First-principles data

crystal, space group, system, method, "near-Fermi-level density of states (DOS, window half-width ≈ 0.4 eV) [states/eV per atom]"
TaRh, P21/m, "Zr dopant on a Ta site (Zr(Ta)), 1/16 substitution", DFT-r2SCAN, 0.665
Sc2Zn3Al, P63/mmc, "neutral Al-on-Sc antisite (Al(Sc)), 36 atoms per supercell", DFT-HSE06, 0.527
Zr2TaGe2, P4/mbm, -, DFT-PBEsol, 0.482
Sc6ZrS8, Fm-3m, "Se dopant on a S site (Se(S)) (6-fold site), 1/32 substitution", DFT-r2SCAN, 0.512
MoRu2Si, P4/mmm, "neutral Mo-on-Si antisite (Mo(Si)), 32 atoms per supercell", DFT-HSE06, 0.407
L11 PtCu, R-3m, "Mo dopant on a Pt site (Mo(Pt)), 1/16 substitution", N12, 0.541
ordered Hf0.5Zr0.5Zn2, F-43m, "neutral vacant Zn site (Va(Zn)), 24 atoms per supercell", mBEEF, 0.965
CsNa2Bi, Pmmn, "Ge dopant on a Bi site (Ge(Bi)), 25% Ge doping", DFT-PBEsol, 0.574
Sc3Ni7B2, C2/m, -, DFT-PBEsol, 0.589
TaW6Al, P4/mmm, "Zn dopant on an Al site (Zn(Al)), 1/4 substitution", DFT-PBEsol, 0.693
SnGe3Si, R3m, "P substituting for Sn (site 1 of 2), 1 in 6", HSEsol, 0.147
YPd2Si, Pnma, -, rMS-RPBEl, 0.399